Calculated properties

free-standing (111) slab of polar orthorhombic (Pca21) Hf$_{0.5}$Zr$_{0.5}$O$_2$ with 5 cation layers, polar axis along c, alternating Hf and Zr planes, clean surfaces by r2SCAN+rVV10 (remark: not checked against measurements; includes the effect of the field from its faces' net charge) → surface excess stress per side of the slab, parallel to the 7.14 Å cell axis (negative if compressive) 2.93 N/m, surface excess stress per side of the slab, at right angles to the 7.14 Å cell axis (negative if compressive) 2.86 N/m, unsigned excess shear stress τ per film face along the cell's 7.14 Å side 0.32 N/m